First-principles data

Task: estimate the HSE12+SOC result for the PtSi₂(1 1 0) surface in Pnnm, #58 (film thickness 12.3 Å).
Answer: calculated VBM–CBM gap 0.00 eV

Task: estimate the WC result for a neutral silicon vacancy defect (Vac_Si) (site 5 of 5) in GeSi₅ in P2, #3 (Ge-rich limit, 48-atom supercell) (remark: doubtful: it includes the strain energy of another functional's geometry).
Answer: formation enthalpy 3.18 eV

Task: estimate the GGA-PBEsol result for Y3NiLi2Al3 in P-62m.
Answer: density of states within about 0.4 eV of the Fermi energy 0.824 states/eV per atom

Task: estimate the GGA-PBEsol result for a neutral copper vacancy defect (Vac_Cu) (site 2 of 7) in AlCu₁₄Au in Amm2, #38 (pure-element reservoirs, 48-atom supercell).
Answer: formation enthalpy 1.44 eV

Q: What does BEEF-vdW give for the (100) surface of TiV2Mn in Immm (8.8 Å film)?
A: The net spin moment is 0.31 μB/atom.

Q: What does MACE-MPA-0 (machine-learned potential) give for Mg₅LaBaSi₃ in Imm2, #44?
A: The speed of sound (shear waves, polycrystal) is 3.110 km s⁻¹ and the Debye temperature from elastic wave velocities is 354.4 K.

Task: estimate the PET-OMAD-S (machine-learned potential) result for Pt₃Pd₅W in Imm2, #44.
Answer: ΔH_f -0.20 eV/atom

Q: What does optB88-vdW give for the Sn₂CaS₃(1 1 0) surface in I4/mmm, #139 (film thickness 5.7 Å)?
A: The ionisation energy is 4.46 eV.

Q: What does GGA-PBEsol give for the Zn₃Cd₂S₄Se(1 0 0) surface in Imm2, #44 (film thickness 3.9 Å)?
A: The ionisation energy is 5.86 eV.

Task: estimate the HSE06 result for substitutional lead on the indium site (Pb_In) in BiInAuNi₃ in P3m1, #156 (1 of 6 replaced) (remark: doubtful: it includes the strain energy of another functional's geometry).
Answer: substitutional energy 0.90 eV

Task: estimate the HSE06 result for MgPb₂N₆Ge₆O₆ in R3̄, #148.
Answer: mean atomic volume 17.3 Å3/atom

Q: What does GGA-PBEsol give for L12 FeNi₃ in Pm3̄m, #221?
A: The density of states within about 0.2 eV of the Fermi energy is 0.742 states/eV per atom, the mean Fermi velocity ⟨v_F⟩ is 2.972 10⁵ m/s, the spin polarization near the Fermi level is -57.50 % and the maximum local spin moment is 2.870 μ_B.
As measured, it has an ordered moment of 3.1 μB (single crystal, for Fe, 300 K, atomically ordered, neutron scattering).

Task: estimate the optB88-vdW result for substitutional hafnium on the zirconium site (Hf_Zr) in zirconium tritelluride in P2₁/m, #11 (1 of 8 replaced) (remark: doubtful).
Answer: density of states within about 0.4 eV of the Fermi energy 0.308 states/eV per atom

Q: What does r²SCAN give for RuSrSi₃ in I4mm, #107?
A: The ΔH_f is -0.46 eV/atom.

Task: estimate the N12 result for Ni3Sn-type InTi₃.
Answer: density of states within about 0.4 eV of the Fermi energy 1.336 states/eV per atom

Q: What does r2SCAN+SOC give for Hf₃C₂Sn in P6₃/mmc, #194?
A: The density of states within about 0.4 eV of the Fermi energy is 0.238 states/eV per atom.

Q: What does r²SCAN give for the Cu₂ScCaGe₂(112̄0) surface in P3̄m1, #164 (film thickness 8.4 Å)?
A: The density of states within about 0.2 eV of the Fermi energy is 0.432 states/eV per atom.

Task: estimate the HSE06 result for the Al₄CuNi₂Pt(1 1 0) surface in P4mm, #99 (film thickness 6.2 Å) (remark: doubtful: it includes the strain energy of another functional's geometry).
Answer: γ_surf 1.39 J/m2

Q: What does r²SCAN give for substitutional chromium on the rhenium site (Cr_Re) in ReNaF₆ in Fm3̄m, #225 (1 of 4 replaced)?
A: The cell parameter a is 8.248 Å and the relative change in volume per atom is -2.015 %.

Task: estimate the HSE06 result for a (001) film of TaRh2 (about 12 Å thick).
Answer: calculated VBM–CBM gap 0.00 eV

Task: estimate the GGA-PBEsol result for the Mg₃SSe₂(0 0 1) surface in Immm, #71 (film thickness 11.4 Å).
Answer: electron affinity (EA) 3.78 eV

Q: What does GGA-PBEsol give for the Hf₄Se(1 0 0) surface in I4̄2d, #122 (film thickness 8.2 Å)?
A: The density of states within about 0.2 eV of the Fermi energy is 1.200 states/eV per atom.

Q: What does r²SCAN give for substitutional iron on the cobalt site (Fe_Co) in Co₂MgP₂ in I4/mmm, #139 (1 of 10 replaced)?
A: The density of states within about 0.4 eV of the Fermi energy is 0.503 states/eV per atom.

Q: What does HSE06 give for Pb₃Cs₄GeSb₄ in Cm, #8?
A: The calculated VBM–CBM gap is 0.49 eV.

Task: estimate the OFR2 result for a neutral yttrium-on-indium antisite (Y_In) in In₃Pd₂Y₃ in P31m, #157 (pure-element reservoirs, 24-atom supercell) (remark: doubtful: it includes the strain energy of another functional's geometry).
Answer: formation enthalpy 0.72 eV

Q: What does HSE06+D3(BJ) give for Al substituting for Sn (site 2 of 5) in Sn7ZnO8 in Amm2 (1 in 14) (remark: doubtful: it includes the strain energy of another functional's geometry)?
A: The substitutional energy is -1.57 eV.

Task: estimate the GGA-PBEsol result for WMg₃O₆ in P2₁/c, #14.
Answer: ΔH_f -2.55 eV/atom

Task: estimate the mBEEF result for the YBaNO(1 0 0) surface in Pca2₁, #29 (film thickness 10.7 Å).
Answer: electron affinity (EA) 1.48 eV

Q: What does HSE06 give for the CdMg₂Se₃(0 1 0) surface in Cc, #9 (film thickness 19.0 Å)?
A: The average nearest-neighbor distance is 2.565 Å, the height difference between the highest and lowest nuclei in the film is 17.27 Å and the minimum nearest-neighbour distance is 2.498 Å.

Q: What does LDA give for substitutional tellurium on the antimony site (Te_Sb) in AuCs₂Sb in Cmcm, #63 (1 of 8 replaced) (remark: doubtful: it includes the strain energy of another functional's geometry)?
A: The substitutional energy is -0.10 eV.

Task: estimate the r2SCAN+D3(BJ) result for Zr₂HfS₂TeSe₃ in Cm, #8.
Answer: density ρ 5.682 g/cm^3, average nearest-neighbor distance 2.627 Å, cell parameter a 14.19 Å, unit-cell parameter b 3.773 Å, lattice parameter c 8.963 Å and β (conventional cell) 105.9 °

Q: What does LDA give for Si substituting for In (site 1 of 3) in In3Ga3B2As8 in Pm (1 in 6) (remark: doubtful: it includes the strain energy of another functional's geometry)?
A: The substitutional energy is 0.67 eV.